Relaxed structures from a DFT study of Na on Zn's site at the Te core of the 30° Shockley partial in ZnTe (F-43m)

They can include metastable forms and reference structures, such as a clean host or a free molecule. Learned potentials proposed many of the starting structures, and made any amorphous part.

The defect in the dipole's cell (NaTe288Zn287, charge -1), relaxed in r2SCAN:
576
Lattice="23.1802 -21.2111 1.0321 21.8721 21.2111 -1.1864 0 0 17.2967" pbc="T T T"
Te 11.877 10.124 -0.559
Zn 29.39 11.076 -0.528
Te 29.392 13.689 -0.497
Te 16.933 6.589 -0.388
Zn 26.927 7.532 -0.409
Te 19.41 10.128 -0.381
Te 26.908 10.161 -0.431
Zn 14.382 10.992 -0.45
Zn 21.905 11.02 -0.375
Te 14.409 13.665 -0.443
Te 21.915 13.667 -0.352
Zn 16.923 14.535 -0.366
Zn 24.415 14.572 -0.382
Zn 24.516 3.982 -0.263
Te 24.455 6.621 -0.347
Zn 19.422 7.473 -0.349
Te 24.448 17.21 -0.308
Zn 19.497 18.093 -0.265
Te 27.245 -0.452 -0.051
Zn 14.687 0.343 -0.054
Zn 22.236 0.439 -0.069
Zn 29.672 0.51 -0.067
Zn 19.898 -3.095 0.1
Te 17.428 -3.981 0.155
Zn 27.432 -3.105 0.153
Te 15.011 -7.51 0.341
Te 30.055 -7.491 0.29
Te 32.578 -3.913 0.28
Zn 12.453 -3.082 0.316
Zn 32.562 -6.612 0.377
Zn 10.033 -6.658 0.592
Te 10.009 -4.072 0.63
Zn 35.116 -3.14 0.648
Te 40.155 -4.016 0.742
Zn 5.085 -3.066 0.799
Te 42.805 -0.459 0.904
Te 35.355 -0.449 0.94
Te 5.056 -0.428 0.981
Zn 40.351 0.453 0.955
Zn 2.643 0.466 1.083
Te 40.547 3.096 1.176
Zn 5.524 3.959 1.274
Zn 35.691 4.103 1.328
Te 35.681 6.709 1.399
Zn 33.168 0.737 1.541
Zn 8.1 7.481 1.508
Te 10.679 2.979 1.581
Te 33.181 3.294 1.596
Zn 30.656 7.593 1.609
Te 30.654 10.205 1.618
Zn 13.164 3.886 1.723
Te 13.149 6.57 1.675
Te 28.195 6.653 1.748
Te 15.645 10.118 1.722
Zn 25.655 11.051 1.738
Zn 28.161 14.601 1.677
Zn 28.227 4.025 1.824
Te 20.702 6.608 1.823
Zn 15.646 7.448 1.757
Zn 23.185 7.502 1.812
Te 23.166 10.145 1.784
Zn 18.146 10.998 1.776
Te 18.166 13.656 1.796
Te 25.663 13.686 1.765
Zn 20.672 14.546 1.815
Te 18.288 3.071 1.881
Te 25.786 3.089 1.908
Zn 20.763 3.958 1.905
Te 20.715 17.196 1.889
Zn 23.226 18.102 1.866
Zn 11.107 0.291 1.976
Te 16.03 -0.468 2.127
Te 23.512 -0.453 2.107
Te 30.971 -0.438 2.122
Zn 18.48 0.426 2.083
Zn 25.969 0.452 2.089
Te 26.138 -18.097 2.294
Zn 21.187 -17.21 2.31
Te 21.179 -3.978 2.27
Te 28.734 -3.969 2.341
Zn 16.159 -3.1 2.317
Zn 23.658 -3.099 2.264
Te 21.254 -14.565 2.387
Te 28.753 -14.581 2.416
Zn 23.767 -13.684 2.374
Te 23.78 -11.031 2.396
Zn 26.288 -10.163 2.42
Zn 18.789 -10.136 2.426
Te 18.757 -7.502 2.4
Te 26.273 -7.502 2.382
Zn 21.243 -6.621 2.358
Zn 28.775 -6.64 2.438
Zn 31.24 -3.118 2.392
Zn 16.313 -13.642 2.471
Te 31.296 -11.053 2.521
Te 16.294 -11.018 2.503
Zn 13.757 -6.632 2.517
Te 13.709 -4.02 2.458
Zn 33.806 -10.194 2.618
Te 33.819 -7.506 2.564
Zn 11.288 -10.15 2.679
Te 11.279 -7.543 2.729
Zn 36.338 -6.672 2.746
Te 36.386 -3.996 2.814
Zn 8.823 -3.093 2.812
Te 6.309 -3.985 2.932
Zn 38.923 -3.13 2.908
Te 39.081 -0.465 3.103
Zn 6.42 0.461 3.079
Zn 36.657 0.508 3.126
Zn 44.028 0.457 3.099
Te 1.416 -0.455 3.222
Te 8.849 -0.473 3.168
Zn 39.354 4.017 3.353
Te 6.771 3.099 3.452
Te 36.846 3.127 3.464
Zn 34.434 7.578 3.586
Zn 9.364 3.904 3.661
Te 9.349 6.585 3.684
Zn 31.886 4.136 3.778
Te 31.928 6.736 3.754
Zn 11.869 7.426 3.821
Te 11.877 10.117 3.767
Zn 29.394 11.083 3.793
Te 29.392 13.701 3.828
Te 14.506 3.046 3.941
Te 16.93 6.593 3.939
Zn 26.928 7.535 3.913
Te 19.409 10.129 3.943
Te 26.911 10.166 3.892
Zn 14.382 10.985 3.876
Zn 21.905 11.022 3.948
Te 14.408 13.658 3.882
Zn 24.422 14.572 3.938
Te 29.492 3.127 3.991
Zn 16.988 3.934 4.024
Te 24.455 6.623 3.976
Zn 19.422 7.476 3.976
Te 21.919 13.669 3.97
Zn 16.92 14.53 3.959
Te 24.458 17.211 4.008
Te 22.052 3.081 4.082
Zn 24.516 3.983 4.059
Zn 19.493 18.088 4.062
Zn 22.233 0.439 4.247
Te 12.347 -0.495 4.303
Te 19.774 -0.455 4.256
Te 27.247 -0.452 4.27
Zn 14.78 0.412 4.293
Zn 29.674 0.51 4.256
Te 24.943 -3.978 4.442
Zn 19.905 -3.096 4.422
Te 22.394 -18.107 4.467
Zn 24.923 -17.213 4.462
Te 24.996 -14.56 4.54
Te 22.507 -7.503 4.524
Zn 25.001 -6.631 4.533
Te 17.438 -3.988 4.478
Zn 27.431 -3.104 4.475
Te 17.524 -14.56 4.619
Zn 20.028 -13.672 4.558
Zn 27.522 -13.704 4.579
Te 20.031 -11.031 4.583
Te 27.539 -11.036 4.592
Zn 22.53 -10.151 4.556
Te 30.054 -7.497 4.62
Zn 17.497 -6.62 4.565
Te 32.577 -3.916 4.605
Zn 12.453 -3.099 4.62
Zn 30.053 -10.178 4.677
Zn 15.045 -10.141 4.679
Te 15.019 -7.521 4.666
Zn 32.561 -6.614 4.703
Te 12.549 -11.021 4.818
Zn 10.025 -6.638 4.904
Te 10.001 -4.032 4.963
Zn 35.115 -3.141 4.973
Te 40.152 -4.021 5.067
Zn 5.099 -3.088 5.119
Te 42.784 -0.465 5.245
Te 5.174 -0.443 5.252
Te 35.355 -0.45 5.265
Zn 40.336 0.455 5.289
Zn 2.731 0.455 5.363
Zn 10.045 0.292 5.457
Te 40.543 3.097 5.503
Zn 5.542 3.954 5.631
Zn 35.692 4.102 5.654
Te 35.681 6.708 5.728
Te 10.586 2.962 5.835
Zn 33.167 0.737 5.866
Te 33.181 3.293 5.922
Zn 8.12 7.434 5.858
Zn 30.656 7.595 5.931
Te 30.655 10.208 5.939
Te 13.125 6.515 6.003
Te 15.637 10.099 6.046
Zn 28.149 14.583 6.01
Zn 13.134 3.803 6.064
Zn 28.228 4.027 6.146
Te 20.702 6.607 6.146
Te 28.196 6.655 6.07
Zn 15.621 7.423 6.087
Zn 23.185 7.5 6.135
Te 23.162 10.142 6.107
Zn 18.138 10.989 6.101
Zn 25.652 11.043 6.063
Te 18.166 13.65 6.12
Te 25.653 13.676 6.09
Zn 20.673 14.544 6.138
Te 18.295 3.07 6.208
Te 25.787 3.09 6.23
Zn 20.769 3.959 6.23
Te 20.723 17.195 6.21
Zn 23.239 18.104 6.187
Te 23.518 -0.453 6.422
Te 30.97 -0.437 6.447
Zn 18.502 0.425 6.402
Zn 25.973 0.453 6.409
Te 16.057 -0.467 6.459
Te 26.16 -18.106 6.615
Zn 21.183 -17.209 6.639
Te 21.182 -3.98 6.593
Zn 16.157 -3.104 6.629
Zn 23.66 -3.098 6.587
Te 21.25 -14.564 6.714
Te 28.76 -14.589 6.747
Zn 23.761 -13.681 6.704
Te 23.776 -11.028 6.722
Zn 26.284 -10.161 6.746
Te 18.76 -7.505 6.724
Te 26.271 -7.5 6.707
Zn 21.245 -6.622 6.682
Te 28.732 -3.965 6.665
Zn 31.238 -3.117 6.715
Zn 16.314 -13.646 6.796
Te 16.297 -11.024 6.828
Zn 18.79 -10.138 6.751
Zn 13.759 -6.624 6.83
Zn 28.772 -6.635 6.761
Te 13.706 -4.013 6.778
Te 31.301 -11.084 6.851
Zn 33.803 -10.201 6.943
Te 33.817 -7.512 6.888
Zn 11.287 -10.141 6.994
Te 11.278 -7.532 7.037
Zn 36.335 -6.676 7.07
Te 36.384 -4 7.138
Zn 8.774 -3.067 7.145
Zn 38.921 -3.133 7.233
Te 6.286 -4.011 7.266
Te 39.074 -0.468 7.434
Zn 6.475 0.374 7.425
Zn 44.067 0.452 7.406
Te 1.468 -0.452 7.511
Zn 36.652 0.508 7.454
Te 8.867 -0.523 7.584
Zn 39.353 4.018 7.68
Te 6.769 3.045 7.795
Te 36.845 3.127 7.79
Zn 34.431 7.588 7.91
Zn 9.369 3.766 8.03
Te 9.362 6.502 8.027
Zn 31.885 4.138 8.102
Te 31.927 6.738 8.078
Zn 11.86 7.412 8.144
Te 11.874 10.105 8.088
Zn 29.393 11.076 8.117
Zn 26.929 7.534 8.237
Te 26.909 10.163 8.217
Zn 14.378 10.981 8.197
Te 14.407 13.655 8.204
Te 29.393 13.69 8.153
Te 14.494 3.005 8.272
Te 29.491 3.128 8.315
Zn 16.965 3.919 8.341
Te 16.927 6.583 8.261
Te 24.457 6.623 8.299
Zn 19.418 7.471 8.298
Te 19.407 10.126 8.266
Zn 21.903 11.019 8.271
Te 21.916 13.666 8.294
Zn 16.921 14.529 8.281
Zn 24.418 14.568 8.264
Te 24.452 17.207 8.336
Te 22.059 3.082 8.406
Zn 24.521 3.985 8.383
Zn 19.498 18.089 8.382
Te 12.327 -0.547 8.501
Te 19.803 -0.456 8.568
Te 27.244 -0.451 8.595
Zn 14.726 0.33 8.63
Zn 22.255 0.441 8.566
Zn 29.67 0.511 8.581
Zn 19.905 -3.098 8.744
Te 22.403 -18.11 8.788
Zn 24.933 -17.222 8.784
Te 17.438 -3.99 8.796
Te 24.942 -3.976 8.768
Zn 27.43 -3.103 8.801
Te 17.524 -14.559 8.947
Te 24.997 -14.566 8.86
Zn 20.027 -13.67 8.886
Zn 27.521 -13.703 8.903
Te 20.03 -11.029 8.91
Te 27.538 -11.035 8.913
Zn 22.529 -10.148 8.884
Te 22.506 -7.5 8.851
Te 30.053 -7.493 8.938
Zn 17.495 -6.62 8.887
Zn 25 -6.629 8.858
Te 32.576 -3.915 8.929
Zn 30.051 -10.171 8.987
Zn 15.043 -10.143 8.999
Te 15.018 -7.525 8.981
Zn 32.56 -6.613 9.025
Zn 12.477 -3.074 8.984
Te 12.543 -11.01 9.142
Zn 10.029 -6.648 9.224
Te 10.016 -4.057 9.26
Zn 35.114 -3.141 9.297
Te 40.156 -4.021 9.389
Zn 5.091 -3.091 9.457
Te 42.807 -0.463 9.556
Te 5.159 -0.449 9.586
Te 35.35 -0.45 9.591
Zn 40.353 0.453 9.606
Zn 2.725 0.453 9.688
Te 40.549 3.096 9.826
Zn 5.544 3.951 9.954
Zn 35.689 4.104 9.978
Te 35.679 6.711 10.05
Zn 8.113 7.464 10.144
Zn 33.163 0.738 10.192
Te 10.691 2.947 10.246
Te 33.179 3.295 10.246
Te 13.151 6.561 10.328
Zn 30.656 7.595 10.257
Te 30.654 10.207 10.265
Zn 28.149 14.573 10.334
Zn 13.171 3.871 10.391
Te 28.196 6.654 10.395
Zn 15.645 7.447 10.41
Te 15.646 10.117 10.37
Te 23.163 10.143 10.432
Zn 18.146 10.998 10.425
Zn 25.652 11.042 10.388
Te 18.168 13.657 10.443
Te 25.652 13.674 10.416
Te 18.3 3.076 10.526
Zn 28.227 4.027 10.471
Te 20.705 6.611 10.468
Zn 23.187 7.501 10.459
Zn 20.674 14.548 10.462
Te 20.72 17.197 10.534
Zn 23.233 18.105 10.513
Te 25.787 3.09 10.556
Zn 20.771 3.963 10.551
Te 16.131 -0.48 10.744
Zn 11.148 0.237 10.674
Zn 18.554 0.435 10.714
Zn 25.97 0.453 10.737
Te 23.514 -0.45 10.755
Te 30.967 -0.437 10.771
Te 26.162 -18.108 10.942
Te 21.179 -3.975 10.92
Zn 23.658 -3.096 10.912
Zn 21.19 -17.211 10.961
Te 21.254 -14.565 11.038
Zn 23.766 -13.685 11.027
Te 23.779 -11.031 11.046
Te 26.271 -7.501 11.031
Zn 21.241 -6.618 11.008
Te 28.732 -3.968 10.99
Zn 16.17 -3.11 10.962
Zn 31.238 -3.117 11.04
Te 28.761 -14.588 11.064
Zn 16.312 -13.641 11.122
Zn 26.286 -10.162 11.07
Zn 18.787 -10.134 11.076
Te 18.755 -7.5 11.05
Zn 28.774 -6.639 11.086
Te 13.73 -4.049 11.098
Te 31.299 -11.065 11.159
Te 16.293 -11.018 11.154
Te 33.819 -7.507 11.209
Zn 13.763 -6.652 11.155
Zn 33.807 -10.196 11.261
Zn 11.283 -10.132 11.325
Te 11.271 -7.523 11.373
Zn 36.338 -6.673 11.391
Zn 8.79 -3.13 11.438
Te 36.387 -3.997 11.46
Te 6.288 -4.023 11.589
Zn 38.925 -3.13 11.555
Te 8.86 -0.573 11.727
Zn 6.505 0.446 11.714
Zn 44.068 0.452 11.731
Te 1.467 -0.452 11.837
Te 39.081 -0.466 11.75
Zn 36.657 0.509 11.774
Zn 39.354 4.019 12.001
Te 6.811 3.089 12.11
Te 36.846 3.128 12.112
Zn 34.431 7.586 12.233
Zn 9.415 3.917 12.341
Te 9.357 6.603 12.325
Zn 31.885 4.138 12.427
Te 31.926 6.738 12.403
Te 11.881 10.132 12.412
Zn 29.397 11.084 12.443
Zn 11.876 7.443 12.467
Te 26.912 10.165 12.541
Zn 14.387 10.996 12.522
Te 14.411 13.667 12.528
Te 29.399 13.699 12.481
Te 14.528 3.049 12.596
Te 29.49 3.128 12.64
Te 16.942 6.604 12.587
Te 24.457 6.623 12.624
Zn 19.43 7.482 12.623
Zn 26.93 7.535 12.561
Te 19.413 10.135 12.591
Zn 21.907 11.024 12.596
Te 21.917 13.67 12.619
Zn 16.925 14.535 12.606
Zn 24.418 14.573 12.589
Te 22.055 3.083 12.731
Zn 16.994 3.944 12.666
Zn 24.518 3.984 12.708
Te 24.45 17.212 12.659
Zn 19.499 18.091 12.708
Te 12.5 -0.501 12.869
Te 19.789 -0.45 12.916
Te 27.243 -0.45 12.922
Zn 14.874 0.396 12.877
Zn 22.244 0.442 12.902
Zn 29.67 0.51 12.906
Te 22.405 -18.11 13.113
Zn 24.936 -17.223 13.11
Te 17.44 -3.987 13.132
Te 24.941 -3.975 13.092
Zn 19.905 -3.092 13.073
Zn 27.43 -3.103 13.125
Te 25.003 -14.567 13.184
Zn 20.027 -13.67 13.207
Zn 27.529 -13.706 13.227
Te 20.029 -11.028 13.233
Te 27.541 -11.038 13.237
Zn 22.528 -10.148 13.206
Te 22.504 -7.5 13.175
Zn 17.493 -6.617 13.216
Zn 24.999 -6.629 13.182
Zn 12.467 -3.068 13.234
Te 17.523 -14.558 13.27
Zn 30.057 -10.182 13.316
Zn 15.043 -10.139 13.33
Te 15.017 -7.521 13.318
Te 30.056 -7.5 13.263
Zn 32.562 -6.614 13.348
Te 32.577 -3.915 13.252
Te 12.544 -11.013 13.464
Zn 10.028 -6.601 13.562
Te 9.999 -4.001 13.617
Zn 35.116 -3.141 13.62
Te 40.157 -4.016 13.714
Zn 5.094 -3.09 13.774
Te 42.801 -0.462 13.876
Te 5.195 -0.446 13.88
Te 35.354 -0.449 13.912
Zn 40.349 0.454 13.928
Zn 2.754 0.449 14.005
Te 40.547 3.097 14.148
Zn 5.557 3.947 14.277
Zn 35.691 4.104 14.301
Na 10.159 0.169 14.443
Te 35.68 6.71 14.373
Zn 33.167 0.737 14.514
Te 10.659 3.112 14.52
Zn 8.123 7.448 14.497
Te 33.181 3.294 14.57
Te 13.162 6.584 14.649
Zn 30.656 7.596 14.581
Te 30.655 10.208 14.59
Zn 13.159 3.889 14.704
Te 28.195 6.654 14.72
Zn 15.651 7.464 14.733
Te 15.652 10.131 14.695
Zn 25.645 11.032 14.711
Te 25.636 13.66 14.741
Zn 28.127 14.559 14.655
Zn 28.226 4.027 14.796
Te 20.703 6.607 14.794
Zn 23.184 7.496 14.784
Te 23.157 10.137 14.756
Zn 18.152 11.006 14.75
Te 18.172 13.663 14.769
Zn 20.678 14.552 14.788
Zn 23.237 18.111 14.84
Te 18.297 3.074 14.857
Te 25.785 3.09 14.881
Zn 20.768 3.959 14.879
Te 20.724 17.202 14.861
Te 16.068 -0.461 15.109
Te 23.512 -0.451 15.084
Te 30.97 -0.437 15.095
Zn 18.508 0.429 15.064
Zn 25.969 0.453 15.063
Te 21.179 -3.976 15.247
Zn 23.658 -3.097 15.238
Te 26.171 -18.109 15.263
Zn 21.186 -17.21 15.282
Zn 23.765 -13.682 15.346
Zn 21.242 -6.619 15.333
Te 28.733 -3.967 15.312
Zn 16.15 -3.095 15.28
Te 21.254 -14.565 15.359
Te 28.767 -14.59 15.391
Zn 16.313 -13.642 15.447
Te 23.779 -11.029 15.367
Zn 26.286 -10.16 15.391
Zn 18.788 -10.134 15.401
Te 18.755 -7.5 15.377
Te 26.272 -7.5 15.353
Zn 28.775 -6.637 15.406
Te 13.698 -4.004 15.416
Zn 31.239 -3.117 15.363
Te 31.302 -11.072 15.495
Te 16.295 -11.019 15.481
Te 33.819 -7.504 15.535
Zn 13.754 -6.613 15.481
Zn 33.805 -10.192 15.589
Zn 11.285 -10.135 15.643
Te 11.275 -7.526 15.69
Zn 36.338 -6.671 15.717
Te 36.387 -3.995 15.785
Zn 8.72 -3.068 15.818
Te 6.249 -4.046 15.916
Zn 38.924 -3.13 15.88
Zn 44.067 0.452 16.046
Te 39.081 -0.465 16.074
Zn 6.399 0.362 16.105
Zn 36.657 0.508 16.098
Te 1.468 -0.446 16.154
Zn 39.355 4.018 16.325
Te 6.774 3.045 16.441
Te 36.846 3.127 16.435
Zn 9.368 3.84 16.644
Zn 34.432 7.587 16.557
Te 8.61 -0.678 16.674
Te 9.352 6.558 16.688
Te 31.927 6.738 16.727
Zn 31.885 4.138 16.751
Zn 11.863 7.432 16.784
Te 14.495 3.022 16.913
Te 29.491 3.127 16.964
Zn 16.966 3.923 16.989
Te 12.278 -0.546 17.131
Te 22.053 3.08 17.057
Te 19.778 -0.453 17.244
Te 22.4 -18.11 17.433
Zn 24.929 -17.219 17.422
Te 24.943 -3.977 17.416
Te 24.999 -14.563 17.503
Zn 20.029 -13.671 17.53
Zn 27.524 -13.701 17.543
Zn 22.531 -10.149 17.53
Te 22.507 -7.501 17.498
Zn 17.49 -6.613 17.54
Zn 25.002 -6.631 17.506
Te 17.525 -14.559 17.593
Te 20.032 -11.029 17.556
Te 27.54 -11.033 17.559
Zn 30.053 -10.169 17.636
Zn 15.04 -10.131 17.651
Te 12.543 -11.011 17.787
